Simulation summary

According to r2SCAN + T-matrix and Boltzmann transport, Cr_C in 4H-silicon carbide (4H polytype, quasi-cubic C site, neutral charge state with 2 unpaired electrons, Cr relaxed off-site into an interstitial–vacancy-like pair, defect concentration 1 × 10²⁰ cm⁻³, directionally averaged) (remark: this method missed its lab check; leaves out scattering by the defect's spin or reorientation) has a lattice thermal conductivity at 300 K (free paths limited by boundaries to 20 nm) of 21.1 W/(m K), a lattice thermal conductivity at 300 K (free paths limited by boundaries to 100 nm) of 39.4 W/(m K) and a lattice thermal conductivity at 300 K (free paths limited by boundaries to 1000 nm) of 68.9 W/(m K).